Simulation summary

r²SCAN+rVV10 run on (001) HfTe3 surface (P2_1/m, #11) finished: surface energy = 0.20 J/m2
r²SCAN+U run on (110) MnTi2O5 surface (Cmcm, #63) finished: surface energy = 0.85 J/m2
r2SCAN meta-GGA run on (11-20) SiBCP surface (R3m, #160) finished: surface energy = 2.23 J/m2
r²SCAN+rVV10 run on (010) Cs3AsTe3 surface (P2_1/c, #14) finished: surface energy = 0.24 J/m2
r2SCAN meta-GGA run on MgGa2O4 (P4122), (100) surface finished: surface energy = 1.70 J/m2
r2SCAN meta-GGA run on (001) LiCuAl4 surface (P4/mmm, #123) finished: surface energy = 0.89 J/m2
r2SCAN meta-GGA run on (010) ReRuOsB6 surface (Ama2, #40) finished: surface energy = 2.80 J/m2
r2SCAN meta-GGA run on (110) P2O5 surface (C2/c, #15) finished: surface energy = 0.64 J/m2
r2SCAN meta-GGA run on (121) AgBeAuSiTe4 surface (I-4, #82) (remark: may be polar) finished: surface energy = 0.34 J/m2
r2SCAN meta-GGA run on RuAl3 (Pm-3m), (221) surface finished: surface energy = 1.12 J/m2
r2SCAN meta-GGA run on NaAu2Tl (P63/mmc), (10-10) surface finished: surface energy = 0.50 J/m2
r²SCAN+rVV10 run on (010) Ba4InO surface (Cmcm, #63) finished: surface energy = 0.40 J/m2
r2SCAN meta-GGA run on Zr3GeO8 (I-42m), (100) surface finished: surface energy = 1.57 J/m2
r2SCAN meta-GGA run on LiMgBi (Cmmm), (310) surface finished: surface energy = 0.13 J/m2
r²SCAN+rVV10 run on MgCN2 (I-42d), (100) surface (remark: may be polar) finished: surface energy = 3.49 J/m2
r2SCAN meta-GGA run on (10-11) HfTa3O6 surface (R-3, #148) finished: surface energy = 1.09 J/m2
r2SCAN meta-GGA run on (22-1) SrAl2GeO6 surface (P2_1/c, #14) finished: surface energy = 1.14 J/m2
r²SCAN+rVV10 run on (101) HfZrSe2S4 surface (Pm, #6) finished: surface energy = 0.32 J/m2
r2SCAN meta-GGA run on (011) Co2CdIn5 surface (Cccm, #66) finished: surface energy = 0.59 J/m2
r2SCAN meta-GGA run on (11-20) Co6Ni9Ga surface (R-3m, #166) finished: surface energy = 2.34 J/m2
r2SCAN meta-GGA run on (010) KNa9In2O8 surface (Pnma, #62) finished: surface energy = 0.69 J/m2
r2SCAN meta-GGA run on (191) Ta8MoGa2Ge surface (Cccm, #66) finished: surface energy = 2.13 J/m2
r²SCAN+U run on (100) orthorhombic perovskite NaMnF3 surface finished: surface energy = 0.61 J/m2
r2SCAN meta-GGA run on (110) Fe5IrB2 surface (Amm2, #38) finished: surface energy = 2.46 J/m2